Crystal, Symmetry, Theory, Result, lab value
FePd intermetallic, No. 51, PBEsol, lattice parameter a 4.311 angstrom; unit-cell parameter b 2.665 angstrom; lattice constant c 4.589 angstrom; mass density 10.22 g cm⁻³; mean nearest-neighbour distance 2.612 angstrom, -
Ag6Si2O7, C2/m, r2SCAN, lattice parameter a 12.83 angstrom; unit-cell parameter b 9.780 angstrom; lattice constant c 10.60 angstrom; mass density 6.351 g cm⁻³; mean nearest-neighbour distance 1.860 angstrom; β (conventional cell) 105.8 °, "Ag6Si2O7 (monoclinic, P2/c): density = 6.58 g/cm³ (single crystal)"